{"compound": "H₂O(a) + Br(a) → HBr(a) + OH(a) on tetragonal MoSi₂(112) (Si-terminated)", "method": "harmonic transition-state theory on rev-vdW-DF2", "remark": "this method missed its lab check on barriers", "log10 of the reverse rate constant in s⁻¹ at 300 °C, per site at unit coverages": 12.4}
{"compound": "surface reaction SiCl₂CH₂CHCH₂_ads → SiClCH₂CHCH₂_ads + Cl_ads on NiSi(111), Ni/Si termination", "method": "harmonic transition-state theory on optB88-vdW//rev-vdW-DF2", "remark": "the same calculation in rev-vdW-DF2 missed its lab check on barriers; the surface itself rearranges", "log10 of the reverse rate constant in s⁻¹ at 300 °C, per site at unit coverages": 7.0}
{"compound": "Ta(CH₃)Cl₂* → Ta(CH₃)Cl* + Cl* on the Si-terminated TaSi₂(101̄2) surface", "method": "harmonic transition-state theory on rev-vdW-DF2", "remark": "this method missed its lab check on barriers", "log10 of the reverse rate constant in s⁻¹ at 300 °C, per site at unit coverages": 8.7}
{"compound": "decomposition of adsorbed Mo((CH₃)₃CN)2 to adsorbed Mo((CH₃)₃CN) and adsorbed (CH₃)₃CN on the (110) surface of molybdenum", "method": "harmonic transition-state theory on RPBE//rev-vdW-DF2", "remark": "a bond is so stretched that an adsorbate may be little more than its pieces; a ligand is bound by another atom than usual; the saddle is mainly another motion than the bond's breaking", "log10 of the reverse rate constant in s⁻¹ at 300 °C, per site at unit coverages": 4.4}
{"compound": "reaction Ru(EtCp)(dmpd)* + H* → Ru(EtCp)* + Hdmpd* on Ru(0001)", "system": "Hdmpd: 2,4-dimethyl-1,3-pentadiene, dmpd: 2,4-dimethylpentadienyl", "method": "harmonic transition-state theory on rev-vdW-DF2", "remark": "this method missed its lab check on barriers; the path may rise further; only an estimate, as no saddle converged", "log10 of the reverse rate constant in s⁻¹ at 300 °C, per site at unit coverages": -15.9}
{"compound": "reaction Zn(C2H5)(dmap)* → Zn(dmap)* + C2H5* on Cu(111)", "system": "dmap: 1-dimethylamino-2-propoxide", "method": "harmonic transition-state theory on RPBE//rev-vdW-DF2", "log10 of the reverse rate constant in s⁻¹ at 300 °C, per site at unit coverages": 7.3, "log10 of the reaction probability per gas-surface collision at 300 °C": -12.9}
{"compound": "reaction Hf(N(CH3)2)2(NH2)* + H* → Hf(N(CH3)2)(NH2)* + HN(CH3)2* on Hf/N-terminated HfN(100)", "method": "harmonic transition-state theory on rev-vdW-DF2", "remark": "this method missed its lab check on barriers; the program warned about an electronic state; only an estimate, as no saddle converged", "log10 of the reverse rate constant in s⁻¹ at 300 °C, per site at unit coverages": 6.1}
{"compound": "surface reaction NH₂_ads → NH_ads + H_ads on CoSi(100), Co/Si termination", "method": "harmonic transition-state theory on r²SCAN+rVV10//rev-vdW-DF2", "remark": "the same calculation in rev-vdW-DF2 missed its lab check on barriers; the slab's lower magnetic state isn't used", "log10 of the reverse rate constant in s⁻¹ at 300 °C, per site at unit coverages": 5.5}
{"compound": "Langmuir–Hinshelwood reaction between Al(CH₃CH(CH₂)CH₃)3* and TiF₄* giving Al(CH₃CH(CH₂)CH₃)3F* and TiF₃* on an Al-terminated γ-TiAl(110) slab", "method": "harmonic transition-state theory on RPBE//rev-vdW-DF2", "remark": "may include the slab's own magnetism; a lower path, on which other bonds change too, may exist; a much lower path may exist; further bonds break past the saddle", "log10 of the reverse rate constant in s⁻¹ at 300 °C, per site at unit coverages": -5.9}
{"compound": "the reaction Al(CH3CH(CH2)CH3)2* + TaI5* → Al(CH3CH(CH2)CH3)2I* + TaI4* on Al-terminated Al3Ta(110)", "method": "harmonic transition-state theory on r²SCAN+rVV10//rev-vdW-DF2", "remark": "the same calculation in rev-vdW-DF2 missed its lab check on barriers; close to its periodic image, so may depend on the cell's size", "log10 of the reverse rate constant in s⁻¹ at 300 °C, per site at unit coverages": 1.7}
{"compound": "H loss from adsorbed H₂O to give OH* and H* on the Al/Ni termination of NiAl(110) after preadsorption of 10.7 O atoms nm⁻²", "system": "simulation cell of 0.94 nm² in the surface plane", "method": "harmonic transition-state theory on r²SCAN+rVV10//rev-vdW-DF2", "remark": "the same calculation in rev-vdW-DF2 missed its lab check on clean surfaces' barriers; the surface itself rearranges; an adsorbed state may be short-lived; the barrier may be too high, as the path starts above the reactants' lowest state", "log10 of the reverse rate constant in s⁻¹ at 300 °C, per site at unit coverages": 1.0}
{"compound": "the reaction RhO(Cp)* → Rh(Cp)* + O* on Rh(211)", "method": "harmonic transition-state theory on RPBE//rev-vdW-DF2", "remark": "the barrier may be far too high, as the path may not begin at the reactant's lowest pose", "log10 of the reverse rate constant in s⁻¹ at 300 °C, per site at unit coverages": 6.6}
{"compound": "the reaction CHCHCCHC* → CHCCCHC* + H* on Si-terminated C49-TiSi2(021) (axes a < c < b)", "method": "harmonic transition-state theory on r²SCAN+rVV10//rev-vdW-DF2", "remark": "the same calculation in rev-vdW-DF2 missed its lab check on barriers; the surface itself rearranges; the saddle has no imaginary mode on a rigid slab", "log10 of the reverse rate constant in s⁻¹ at 300 °C, per site at unit coverages": 1.2}
{"compound": "SiH₃I_ads → SiH₂I_ads + H_ads on silicon-terminated tetragonal WSi₂(112)", "method": "harmonic transition-state theory on RPBE//rev-vdW-DF2", "remark": "DFT didn't follow the whole path", "log10 of the reverse rate constant in s⁻¹ at 300 °C, per site at unit coverages": -0.1, "log10 of the reaction probability per gas-surface collision at 300 °C": -7.3}
{"compound": "adsorbed Ti(C₂H₅)Br₃ + adsorbed H → adsorbed TiBr₃ + adsorbed C₂H₆ on Al-terminated Al₃Ti(110)", "method": "harmonic transition-state theory on r²SCAN+rVV10//rev-vdW-DF2", "remark": "the same calculation in rev-vdW-DF2 missed its lab check on barriers; may include the slab's own magnetism; the program warned about an electronic state", "log10 of the reverse rate constant in s⁻¹ at 300 °C, per site at unit coverages": 0.5}
{"compound": "the reaction CH3NC(CH3)NC* → CH3CNCH3* + CN* on Al/Rh-terminated RhAl(110)", "method": "harmonic transition-state theory on RPBE//rev-vdW-DF2", "remark": "a lower minimum than the products' lies just after the saddle", "log10 of the reverse rate constant in s⁻¹ at 300 °C, per site at unit coverages": 2.2}